HSE06 gives a titanium interstitial defect in gallium arsenide (GaAs) (charge +1, 3 unpaired electrons) an isotropic on-site force constant of Ti of 7.7 eV/Å².